DFT results

## In₃GaSnSb₂Te in Cm, monoclinic
HSE06 results
calculated least direct gap: 0.42 eV

## PbSe2 in I4/mcm
r2SCAN results
bulk modulus: 51 GPa

## MnRhBi2Sb in Cmmm
r2SCAN+rVV10 results
net moment: 0.0 μB/atom

## LuGa₃₁O₄₈ in R3, rhombohedral
B3LYP results
net moment: 0.0 μB/atom

## TiTaCu₂ in P4/nmm, tetragonal
r2SCAN results
density: 10.14 g/cm³
energy above competing phases: 91 meV/atom
cohesive energy: 5.12 eV/atom
states at Fermi level: 0.72 per eV per atom

## ThFeCo4 in P-6m2
r2SCAN results
net moment: 1.4 μB/atom

## alpha-ZrSi in Pnma, orthorhombic, dilute solid solution of molybdenum
r2SCAN results
heat of solution of Mo: 0.11 eV
heat of solution of Mo at saturation: 1.11 eV
change of volume by one atom of Mo: -8.2 Å³
binding energy of Mo with a vacancy: 0.36 eV

## Sr16Cu7MoO28 in P1
r2SCAN+U results
energy of formation: -2.3 eV/atom

## Nb₅Se₈ in C2/m, monoclinic
r2SCAN+rVV10 results
bulk modulus: 62 GPa

## MnIn₃₁Sn₁₆Se₁₆ in P2, monoclinic
r2SCAN+rVV10 results
shear modulus: 17 GPa
Young's modulus: 44 GPa

## Sm3GaS6 in Pnnm, (110) surface
r2SCAN results
surface energy: 0.7 J/m2

## TaRuPd₂(2 1 2) surface in P4/mmm, tetragonal
r2SCAN results
work function: 4.5 eV